At the B2GP-PLYP-D3(BJ)//ωB97X-D3(BJ) level, the gas-phase dissociative ionization e⁻ + SnH3Me → SnH2Me + H⁺ + 2 e⁻ (remark: not checked against measurements) shows a 0 K thermochemical threshold energy of 16.73 eV. At the r2SCAN-D4//ωB97X-D3(BJ) level, the gas-phase ion-pair dissociation e⁻ + GeF<sub>2</sub> → GeF⁺ + F⁻ + e⁻ (remark: not checked against measurements) shows a 0 K thermochemical threshold energy of 9.99 eV. According to ωB97M-V//ωB97X-D3(BJ), the gas-phase dissociative ionization e⁻ + Hacnac → acnac + H⁺ + 2 e⁻ (parent molecule: 4-methylamino-3-penten-2-one, acnac: the neutral radical of the 4-methylamino-3-penten-2-onato ligand) has a 0 K thermochemical threshold energy of 17.52 eV. According to B2GP-PLYP-D3(BJ)//ωB97X-D3(BJ), the gas-phase ion-pair process e⁻ + YH<sub>2</sub>(NH<sub>2</sub>) → YH<sub>2</sub>⁺ + NH<sub>2</sub>⁻ + e⁻ (remark: not checked against measurements) has a 0 K thermochemical threshold energy of 9.91 eV. According to B2GP-PLYP-D3(BJ)//ωB97X-D3(BJ), e + InFCl → Cl + InF+ + 2e (dissociative ionization, gas phase) (remark: not checked against measurements) has a 0 K thermochemical threshold energy of 11.69 eV. At the PBE0-D3(BJ)//ωB97X-D3(BJ) level, the gas-phase dissociative electron attachment e⁻ + SnMeI3 → SnI3 + CH3⁻ (remark: not checked against measurements) shows a 0 K thermochemical threshold energy of 2.59 eV. At the CCSD(T)//ωB97X-D3(BJ) level, the electron-attachment-induced fragmentation of vapor-phase C<sub>2</sub>H<sub>5</sub>Br into C<sub>2</sub>H<sub>5</sub>⁻ and neutral Br (parent molecule: bromoethane) (remark: not checked against measurements) shows a 0 K thermochemical threshold energy of 3.16 eV. According to PBE0-D3(BJ)//ωB97X-D3(BJ), the gas-phase dissociative electron attachment e⁻ + Zn(acac)2 → Zn(acac) + acac⁻ (acac: acetylacetonato) (remark: not checked against measurements) has a 0 K thermochemical threshold energy of 1.50 eV.